Computed values

## ordered Ba0.25Ca0.75S in Cmmm, Imma-ordered
PET-OMat-S (machine-learned potential) results
energy relative to the Cmmm order: 0.021 meV/atom

## intermetallic HfTi2Zn2Al2 in C2/m
HSE12s results
remark: doubtful: it includes the strain energy of another functional's geometry
energy relative to the Cmmm order: -8.495 meV/atom

## ordered ScTe0.75Se0.25 in Pm-3m, Imma ordered phase, 50% dissimilar pairs
r²SCAN results
remark: doubtful: two programs disagree under PBEsol
energy relative to the Cmmm order: 50.06 meV/atom